## TiNbGe$_{4}$ (space group F222, #22), (110) slab, t$_{film}$ = 4.3 Å
r2SCAN results
E$_{vac}$ − E$_{F}$: 4.39 eV